Calculated properties

compound & system & theory & remark & result \\
\hline
reaction Ru(dmpd)2* → Ru(CH3C(CH)CHC(CH2)CH3)(dmpd)* + H* on Ru(0001) & dmpd: 2,4-dimethylpentadienyl & harmonic transition-state theory on RPBE//rev-vdW-DF2 & the barrier may be too low, as DFT didn't follow the whole path; no saddle, as the path falls straight to the products; the reactant is unbound in this method, so this means little & log10 of the forward rate constant in s⁻¹ at 200 °C 8.4; log10 of the forward rate constant in s⁻¹ at 300 °C 9.2; log10 of the forward rate constant in s⁻¹ at 400 °C 9.7 \\
reaction Mo(CH2CHCH2)Cp(CO)2* → MoCp(CO)2* + CH2CHCH2* on Mo(110) precovered with 1.7 (Cp) per nm² & slab area 1.75 × 10⁻¹⁴ cm² per cell & harmonic transition-state theory on rev-vdW-DF2 & this method missed its lab check on clean surfaces' barriers; an adsorbed state may be short-lived; no saddle, as the path falls straight to the products; may be too fast, as any rise to the separated fragments isn't counted & log10 of the forward rate constant in s⁻¹ at 200 °C 12.2; log10 of the forward rate constant in s⁻¹ at 300 °C 12.3; log10 of the forward rate constant in s⁻¹ at 400 °C 12.4 \\
CH$_{3}$NH$_{2}$* → CH$_{3}$* + NH$_{2}$* on Rh(111) & - & harmonic transition-state theory on r2SCAN+rVV10//rev-vdW-DF2 & the same calculation in rev-vdW-DF2 missed its lab check on barriers; the slab's lower magnetic state isn't used & log10 of the forward rate constant in s⁻¹ at 200 °C -8.1; log10 of the forward rate constant in s⁻¹ at 300 °C -4.4; log10 of the forward rate constant in s⁻¹ at 400 °C -1.7; base-10 logarithm of the per-site reverse rate constant in s⁻¹ at 300 °C and unit coverages -5.4; reactive sticking coefficient at 300 °C (log10) -8.4 \\
Ir(CH$_{2}$CHCHCH$_{2}$)(a) → Ir(a) + CH$_{2}$CHCHCH$_{2}$(a) on the (111) face of iridium & - & harmonic transition-state theory on r2SCAN+rVV10//rev-vdW-DF2 & the same calculation in rev-vdW-DF2 missed its lab check on barriers & log10 of the forward rate constant in s⁻¹ at 200 °C 0.8; log10 of the forward rate constant in s⁻¹ at 300 °C 2.6; log10 of the forward rate constant in s⁻¹ at 400 °C 3.9; base-10 logarithm of the per-site reverse rate constant in s⁻¹ at 300 °C and unit coverages 7.5 \\